Computed values

| Crystal | Space group | System | Theory | Formation enthalpy [eV] |
|---|---|---|---|---|
| AlInN2 | No. 26 | neutral In vacancy (VIn), In-rich | r²SCAN | 6.11 |
| Pt2Ba5O9 | No. 150 | neutral Ba vacancy (VBa), site 2d at 1/3 2/3 0.25, Ba-rich | r²SCAN | 5.93 |
| TiCu4S4 | No. 121 | neutral Ti vacancy (VTi), Ti-rich | r²SCAN | 4.97 |
| allabogdanite (Fe2P) | Pnma | neutral Fe vacancy, site 4c at 0.02 0.25 0.16, Fe-rich | r²SCAN | 1.04 |